First-principles data

Q: What does r2SCAN give for a pair of substitutional manganese (replacing copper) and interstitial oxygen atoms in Cu (space group Fm-3m, no. 225) (4.07 Å pair in a 108-site cell, 1 host atom common to both first shells, O–Cu coordination number 6)?
A: The shortest O-Cu distance is 1.95 Å.